PBEsol predicts that an ordered alloy with Si substituting for 1 of 16 Ru atoms in elemental ruthenium (space group No. 194) (neutral Ru15Si cell of symmetry P-6m2) has an average cell edge a reduced to the host unit cell of 2.689 Å and an average lattice parameter c referred to the host unit cell of 4.239 Å.
PBEsol gives an ordered alloy with Sb substituting for 1 of 8 P atoms in indium monophosphide (space group No. 216) (neutral In8P7Sb cell of symmetry F-43m) an average cell edge a reduced to the host unit cell of 5.960 Å.